Ni3Sn (100) surface [Pmmn, #59], 6.4 Å film; MACE-MPA-0 (machine-learned potential); surface energy 1.49 J/m²